Calculated properties

## MoCu4Al (Cmmm)
MS-PBEl results
N(E) within ~0.2 eV of E_F: 0.501 states/eV per atom